[AM05] Cr2Rh3 in I4/mmm: density of electronic states g(E) within roughly 0.4 eV on either side of the Fermi level = 1.065 states/eV per atom
[r2SCAN] Hf4AlC2Sb in P-6m2, hexagonal, tin substituting for antimony, 1 out of 4: density of electronic states g(E) within roughly 0.4 eV on either side of the Fermi level = 0.336 states/eV per atom
[LDA] HfRuCoAl in F-43m, cubic, tin substituting for aluminum, 1 out of 8: density of electronic states g(E) within roughly 0.4 eV on either side of the Fermi level = 0.391 states/eV per atom
[HSE06] Ca2Ni4AlSi3 in C222, orthorhombic, germanium substituting for silicon (4-fold site), 1 out of 9: density of electronic states g(E) within roughly 0.4 eV on either side of the Fermi level = 0.467 states/eV per atom
[r2SCAN] Zr5TiC6 in P-1, triclinic, fluorine substituting for carbon (next to 6 Zr), 1 out of 18: density of electronic states g(E) within roughly 0.4 eV on either side of the Fermi level = 0.173 states/eV per atom
[r2SCAN+SOC] PtPd3Bi8 in R-3, rhombohedral: density of electronic states g(E) within roughly 0.4 eV on either side of the Fermi level = 0.433 states/eV per atom
[r2SCAN-L] Ti5NbCN5 in P3m1, trigonal, neutral carbon-on-nitrogen antisite defect (site 5 of 5), 48-site supercell: density of electronic states g(E) within roughly 0.4 eV on either side of the Fermi level = 0.376 states/eV per atom
[r2SCAN] CrTi2NbN4 in P2/m, Mo substituting for Nb, 1 in 4: density of electronic states g(E) within roughly 0.4 eV on either side of the Fermi level = 0.424 states/eV per atom, spin polarization near EF = 3.11 %, total spin moment ms of the cell = 9.327 μ_B, max. atomic spin moment ms = 2.337 μ_B
[r2SCAN] AgCu2In4 in Fmm2, orthorhombic: density of electronic states g(E) within roughly 0.4 eV on either side of the Fermi level = 0.367 states/eV per atom
[HISS] NbMo3S2Se6 in P-6m2, hexagonal, iodine substituting for selenium (site 3 of 3), 1 out of 18: density of electronic states g(E) within roughly 0.4 eV on either side of the Fermi level = 0.279 states/eV per atom
[r2SCAN-L] ordered Ta0.5Nb0.5N in P321, trigonal: density of electronic states g(E) within roughly 0.4 eV on either side of the Fermi level = 0.123 states/eV per atom
[HSE06] Sc3InS in Pm-3m, cubic: density of electronic states g(E) within roughly 0.4 eV on either side of the Fermi level = 0.492 states/eV per atom
[r2SCAN] Y2Pt5Si2 in P4/mmm, neutral Si vacancy, 36-atom cell: density of electronic states g(E) within roughly 0.4 eV on either side of the Fermi level = 0.363 states/eV per atom
[HSE06] yttrium dicarbide in C2/m, monoclinic: density of electronic states g(E) within roughly 0.4 eV on either side of the Fermi level = 0.084 states/eV per atom
[PBEsol] TiTaIr2Co4 in Pmm2, orthorhombic, neutral cobalt vacancy (site 2 of 4), 32-site supercell: density of electronic states g(E) within roughly 0.4 eV on either side of the Fermi level = 1.089 states/eV per atom, spin polarization near EF = -1.05 %, total spin moment ms of the cell = 0.354 μ_B, max. atomic spin moment ms = 0.044 μ_B
[AM05] Zr2Ni2Ag in P4/mbm, tetragonal: density of electronic states g(E) within roughly 0.4 eV on either side of the Fermi level = 0.771 states/eV per atom
[PBEsol] Y2Pd3PtGe4 in C222, orthorhombic, cadmium substituting for palladium (5-fold site), 1 out of 9: density of electronic states g(E) within roughly 0.4 eV on either side of the Fermi level = 0.496 states/eV per atom
[HSE06] L12 Pt3In in Pm-3m, cubic, aluminum substituting for platinum, 1 out of 24: density of electronic states g(E) within roughly 0.4 eV on either side of the Fermi level = 0.419 states/eV per atom
[HSE06] La2Rh3GaSi4 in P-4m2, tetragonal, neutral rhodium vacancy (4-fold site), 30-site supercell: density of electronic states g(E) within roughly 0.4 eV on either side of the Fermi level = 0.357 states/eV per atom
[HSE12s] TaNb6MoC4 in P3m1, neutral N interstitial, 48-atom cell: density of electronic states g(E) within roughly 0.4 eV on either side of the Fermi level = 0.302 states/eV per atom
[r2SCAN-L] Zr4ZnGa in I422, tetragonal: density of electronic states g(E) within roughly 0.4 eV on either side of the Fermi level = 1.022 states/eV per atom
[r2SCAN+rVV10] MgIrLiZn in F222, orthorhombic: density of electronic states g(E) within roughly 0.4 eV on either side of the Fermi level = 0.303 states/eV per atom
[PBEsol] Y2Nb16C9 in C2/m, monoclinic, two dopants in close proximity: density of electronic states g(E) within roughly 0.4 eV on either side of the Fermi level = 0.574 states/eV per atom, pair interaction energy (negative = attractive) = -0.155 eV
[OFR2] La2AgSi3 in P-6m2, hexagonal, neutral oxygen at an interstitial site, 24-site supercell: density of electronic states g(E) within roughly 0.4 eV on either side of the Fermi level = 0.478 states/eV per atom